Calculated properties

## stillwellite-type BaBAsO₅
HSE results
theoretical band gap Eg: 5.82 eV

## Pd₉TcCAs (Pmm2, No. 25)
r²SCAN results
ΔEf: -0.04 eV per atom

## Ag₅CuPd₂ (114) (I4mm, No. 107)
r²SCAN results
remark: on the second side of (114), nearest to Pd
dissociative adsorption barrier of gas-phase H₂ (r2SCAN): 0.00 eV
dissociation barrier of adsorbed H₂ (r2SCAN): 0.30 eV
DFT-r2SCAN transition-state energy for bond cleavage in H₂: 0.00 eV
r2SCAN final-state (FS) energy of H₂ split into neighbouring adsorbates: -0.32 eV

## Pb₂Ca (I4₁/amd, No. 141)
r²SCAN results
ρ_calc: 8.44 g cm⁻³
formation energy ΔEcp relative to the most competing phases: 32 meV atom⁻¹
cohesive energy Ec: 3.03 eV per atom
density of states at the Fermi energy: 0.42 per eV per atom